Calculated properties

| formula | case | theory | remark | nuclear quadrupole coupling constant C_Q of ¹⁷O [MHz] | EFG asymmetry parameter η |
|---|---|---|---|---|---|
| a-InGaZnO4 obtained at a quenching rate of 3 K ps⁻¹ | O atom (bonded to 2 Ga and 1 Zn at 1.84 to 2.05 Å), defect-free, melt-quenched sample 4 | DFT-r2SCAN | such values missed their lab check; a learned potential made the glass | 5.06 | 0.54 |